DFT results

Within r2SCAN+rVV10, Al/W co-substituted Hf₀.₅Zr₀.₅O₂ (monoclinic, P21/c) with cation fractions of 6.25% and 3.12%, respectively (stress-free, one quasi-random Zr15Hf14Al2WO64 cell) (remark: not checked against measurements) is found to have an ε∞ (mean) of 4.73.
The band of the rock of SiH3 bonded to C (mixed with the motion of the slab's own bonds; the lower in wavenumber of 2 such; one mode per cell) at the reacting site after the step SiH4(g) → SiH3* + H* (at two bonded surface atoms (bare Si and bare C)) on 4H-SiC(112̄0) surface with all other sites capped by H (1.1 nm² cell) was studied in PBEsol (remark: not checked against measurements; the product may have lower forms; less sure, as it couples to atoms that were held; rough, from few k-points), where its sum of the two in-plane components of the infrared intensity per cell equals 43 km/mol.
Within transition-state theory on optB88-vdW//r2SCAN+rVV10, the reaction BuPO3H2 → PC4H10O3* + H* (BuPO3H2 = butylphosphonic acid) on a-Ta₂O₅ (4.7 OH/nm²) (1.27 nm² cell, gas at 10 Pa) (remark: r2SCAN+rVV10 missed its lab check on sticking probabilities; a higher saddle may lie on the way; no saddle was found; one patch of a glass that a learned potential made; the product can fall back, so it assumes a further step that takes 1 s; the slab has a lower form) is found to have a log10 of the net rate per site in s⁻¹ at 150 °C, ignoring competing reactions of 4.3, a log10 of the net rate per site in s⁻¹ at 250 °C, ignoring competing reactions of 4.3, a log10 of the net rate per site in s⁻¹ at 350 °C, ignoring competing reactions of 3.9 and a log10 of the net rate per site in s⁻¹ at 450 °C, ignoring competing reactions of 1.3.
The 96 O atoms in InGaZnO₄ in a low-density amorphous state at 5.24 g/cm³ (defect-free, quenched sample 7) was studied in r2SCAN (remark: not checked against measurements; a learned potential made the glass), where its mean initial-state O 1s core-level shift (CLS) of the 7 sites with 2 Ga and 1 Zn nearest neighbours, relative to the mean binding energy of all O sites equals 0.21 eV, its mean initial-state ΔEB(O 1s) for the 3 sites with O–Ga coordination number 3 (zero at the mean of all O sites) equals 0.71 eV, its mean initial-state O 1s core-level shift (CLS) of the 5 sites with 1 Ga and 2 Zn nearest neighbours, relative to the mean binding energy of all O sites equals -0.23 eV, its mean initial-state O 1s core-level shift (CLS) of the 9 sites with 2 In and 1 Ga nearest neighbours, relative to the mean binding energy of all O sites equals -0.06 eV, its mean O 1s core-level binding-energy shift for the 9 sites with 2 In, 1 Ga and 1 Zn nearest neighbors (initial state, relative to the mean of all O sites) equals 0.20 eV and its mean initial-state O 1s core-level shift (CLS) of the 8 sites with 2 In and 1 Zn nearest neighbours, relative to the mean binding energy of all O sites equals -0.52 eV.
the gas-phase addition of SiH₄ to MoO₂I₂ to form MoH(O)(SiH₃O)I₂ was studied in transition-state theory with Eckart tunneling on ωB97M-V//ωB97X-D3(BJ) (remark: not checked against measurements; may be far slower at low pressure), where its log10 of the bimolecular rate constant in cm³/(molecule·s) at 100 °C (high-pressure limit) equals -25.6, its log10 of the bimolecular rate constant in cm³/(molecule·s) at 200 °C (high-pressure limit) equals -23.0, its log10 of the bimolecular rate constant in cm³/(molecule·s) at 300 °C (high-pressure limit) equals -21.3 and its log10 of the bimolecular rate constant in cm³/(molecule·s) at 400 °C (high-pressure limit) equals -20.1.
The reaction Ru(C5H5)(C5H4)* + H2 → RuH(C5H4)* + CpH on Cu2O(100) with 5.6 bridging OH per nm² (a model of copper's native oxide), carrying the product of RuCp2 → C10H9Ru* + H* (by C-H scission, and then H2O leaves to the gas, taking the surface's OH with it) (1.43 nm² cell) was studied in optB88-vdW//r2SCAN+rVV10 (remark: not checked against measurements; the precursor's own reaction is doubtful), where its activation barrier from the adsorbed state equals 1.59 eV, its ETS − E(separated reactants) equals 1.48 eV, its energy of the adsorbed products relative to the separated reactants equals 1.25 eV, its ΔE, separated reactants → separated products equals 2.41 eV and its by-product desorption energy equals 1.16 eV.
An O atom (in C6H19HfInN3O2; bonded to H and In; accepting an H bond from O) of the adsorbed product of the step In-O-H* + Hf(NMe2)4 → In-O-Hf(NMe2)3* + HNMe2 (earlier: InMe3 binds at O-H and loses Me as CH4, then H2O replaces the grafted group's Me with OH, releasing CH4 (twice)) on α-cristobalite SiO₂(101) surface with 4.9 single silanol groups per nm² (coverage 0.61 per nm²) was studied in PBEsol ΔSCF on r2SCAN+rVV10 geometries (remark: its lab check passed, but had no case like this; the product may have lower forms), where its O 1s core-electron binding energy (CEBE) from the adsorbate-free substrate's vacuum level on a scale anchored to one measured line equals 537.33 eV and its O 1s CLS relative to the substrate component equals -0.61 eV.
the elementary step CHCHCHCHCHC* + O* → CCHCHCHCHC* + OH* on Rh(111) was studied in r2SCAN+rVV10//rev-vdW-DF2 (remark: the same calculation in rev-vdW-DF2 missed its lab check; the slab's lower magnetic state isn't used), where its transition-state energy relative to the separately adsorbed reactants equals 1.44 eV.